First-principles data

[r2SCAN+U] O'3-NaNiO2 in C2/m: magnetic moment per atom = 0.00 Bohr magnetons per atom
[r2SCAN+U] Al2Fe3B3O12 in Ia-3d: magnetic moment per atom = 0.00 Bohr magnetons per atom